First-principles data

## unsupported 6-cation-layer ZrO₂ (-111) slab cleaved from the monoclinic P21/c phase, adsorbate 2 H₂O on each face, 2 Al on Zr site(s) and 1 O vacancy per 44 Å² surface cell, dopants centred in the film
r2SCAN+rVV10 results
remark: not checked against measurements
Al solution energy referenced to α-Al2O3 and m-ZrO₂: 1.537 eV per Al

## unsupported 6-cation-layer HfO₂ (001) slab cleaved from the monoclinic P21/c phase, 2×1 supercell, non-passivated, 1 Al_Hf and 1 F_O in each 53 Å² cell, dopants placed in the second cation layer
one-shot HSE06 on r2SCAN+rVV10 orbitals and geometries results
remark: not checked against measurements
incorporation energy per incorporated Al, from α-Al2O3 plus HF, with m-HfO₂ and H₂O as by-products: -0.006 eV per Al

## unsupported (110) slab of rutile GeO₂ (space group P42/mnm) containing 6 cation layers, (2×1) slab cell, clean, 2 Al-for-Ge substitution and 1 V_O per 36 Å² surface unit cell, dopants in the surface cation plane
PBEsol on r2SCAN+rVV10 geometries results
remark: not checked against measurements
solution energy (taking up corundum and giving off rutile GeO2): 0.276 eV per Al
change in vacuum-level offset upon doping (face nearer the dopants minus far face): -0.66 eV